DFT results

orthorhombic Ti3Pd3GeSi2 (Imm2, no. 44) / r2SCAN / mass density: 6.471 g cm⁻³ / average nearest-neighbour interatomic distance: 2.519 Å / lattice constant a: 4.151 Å / cell parameter along the b axis: 12.46 Å / lattice constant c: 5.873 Å / average distance from the Pd site to its 8 nearest neighbors: 2.543 Å